Simulation summary

With HSE06 ΔSCF, we obtain for an O atom (bonded to 2 Al at 1.70 to 1.77 Å with an angle of 133°; 2.2 Å from the defect's centre; 2.2 Å into the amorphous Al2O3 from the interface) at an O vacancy (charge 0; 0.4 Å into the amorphous Al2O3 from the interface) in a stack of amorphous Al2O3 on an amorphous InGaZnO4 substrate (remark: atoms' shifts narrowly missed their lab check; one small model of the interface; includes a wider rearrangement of the stack; not converged with the cell's size) an O 1s XPS peak shift toward higher binding energy from the average position inside the amorphous Al2O3 before the defect is introduced of -1.02 eV.

With r²SCAN with semicore states, we obtain for a Ga atom (bonded to 4 O at 1.81 to 1.93 Å) in amorphous mixed oxide of indium, gallium and zinc in the atomic proportions 1:4:1 (undefected host, quenched structure no. 5) (remark: such values missed their lab check; a learned potential made the glass) a ⁷¹Ga quadrupolar coupling constant C_Q of -14.0 MHz.